DFT results

Ag3SnGe3SiP6 in Cm, (10-3) surface; r2SCAN+rVV10 (remark: may be polar); surface energy 1.09 J/m2
GaGeP(112̄1) surface in P3m1; r2SCAN (remark: may be polar); surface energy 1.06 J/m2
Tm₃O₄F in R3̄m, temperature: 300; HSE06; lattice thermal conductivity along c at 300 K by the Boltzmann equation in HSE06 2.01 W/(m K)
IrPtSb₃ in R3̄; r2SCAN; formation energy -0.33 eV/atom
HfZrCu in Fmmm, (110) surface; r2SCAN; surface energy 1.94 J/m2
NbTe₃Br in C2/c; r2SCAN+rVV10; bulk modulus 21 GPa
KSrAg₂Sb₂ in P3̄m1; phonons alone in r2SCAN, at 300 K; mean free path of electrons at 300 K in r2SCAN 19.8 nm
TaNi₂Zn in Fm3̄m; r2SCAN; formation energy -0.26 eV/atom
silicon(IV) selenide in I4̄; HSE06; magnetic moment 0.00 μB/atom
ZrSn₃O₈ in Pmn2₁; r2SCAN; volume 12.3 Å³/atom
trimagnesium diantimonide in I4̄2d, temperature: 900, bands: hse06, carriers: holes, doping: 19; phonons at Γ and the response to a field (r2SCAN); static permittivity, as AMSET was given it 12.9; polar phonon's effective energy 32 meV
Be₃GaAsTe₃ in P3m1; r2SCAN+rVV10; magnetic moment 0.00 μB/atom
BiIn₂S₄ in P4/nnc, wavelength: 355, thickness: 2000, diameter: 80, bias: 5, gap: HSE06, bands: semilocal; HSE06, with r2SCAN's spin-orbit correction; calculated band gap in the photodiode 2.17 eV
Sn3AsTe2 in P-3m1; r2SCAN+rVV10; magnetic moment 0.00 μB/atom
Ba₄As₂Se in I4̄2d, temperature: 600, bands: hse06, carriers: holes, doping: 19; r2SCAN's bands fitted to HSE06's (with spin-orbit coupling); band gap of the bands used, in HSE06 with spin-orbit coupling 1.71 eV
barium fluosilicate in R3̄; r2SCAN; density 4.47 g/cm³; cohesive energy 5.34 eV/atom [observed: BaSiF6 (R-3m): density 4.28 g/cm³ (294 K)]
rock-salt magnesium telluride; HSEsol; static dielectric constant 22.2 [observed: MgTe (β, wurtzite, P63mc): static permittivity 6.1]
AgCd₄P₁₁ in F4̄3m; HSE06; calculated least direct gap 0.77 eV
hexagonal GeSb4Te7 in P-3m1; r2SCAN+rVV10; density 6.35 g/cm³; energy above competing phases 2 meV/atom; cohesive energy 2.85 eV/atom [observed: density 6.503 g/cm³ (trigonal, calculated from lattice parameters)]
PdSiSe in Pca2₁; r2SCAN; shear modulus 61 GPa; Young's modulus 156 GPa
AlSb in P63mc; r2SCAN+rVV10; calculated band gap 1.40 eV [observed: AlSb (F-43m): band gap 1.63 eV (300 K, bulk)]
rubidium beryllium phosphate in Pna2₁; r2SCAN; electronic permittivity 2.45; lowest optical vibration at Γ 30 cm⁻¹; highest vibration at Γ, with the longitudinal shift 1244 cm⁻¹; mean frequency of the polar vibrations 123 cm⁻¹
SrLaCeN₃ in P3m1; r2SCAN; volume 17.7 Å³/atom
La₃Al₂O₇(215) surface in I4/mmm; r2SCAN+rVV10; surface energy 1.57 J/m2
tantalum oxide phosphate in Imm2; r2SCAN; formation energy -2.78 eV/atom
magnesium silicon arsenide in P4₁2₁2; r2SCAN; shear modulus 22 GPa; Young's modulus 58 GPa
Sr2AlRhO6 in Cm; r2SCAN; formation energy -2.41 eV/atom
CdAu2SiTe4 in I-42m; r2SCAN+rVV10; magnetic moment 0.00 μB/atom
NaAgSbAs in Pna2₁, temperature: 900, bands: hse06, carriers: electrons, doping: 19; perturbation theory (r2SCAN); electronic permittivity, as AMSET was given it 14.3
Rb₁₀Cu₂Cd₃Sn₃Sb₂ in Cmcm; r2SCAN; formation energy -0.32 eV/atom
Pr₂Dy₂Bi₂O₈BrCl in P4mm; r2SCAN; formation energy -2.86 eV/atom
Ca₃Co₂O₇ in Cmc2₁; r2SCAN; bulk modulus 158 GPa